- GaGe2Sb [R3m]: HSE06 with spin-orbit coupling SOC-included electronic gap at the HSE06 level 0.00 eV, signed inversion gap at the HSE06 level (positive if normal, negative if inverted) -0.01 eV
- F6Fr2RbSc [Fm-3m]: DFT (r2SCAN) modulus of rigidity 16 GPa, tensile modulus 41 GPa